We ran LDA on Sn substituting for Al in Al2C [P-3m1] (1 in 18) (remark: doubtful: it includes the strain energy of another functional's geometry) and found that its substitution energy is 1.5 eV.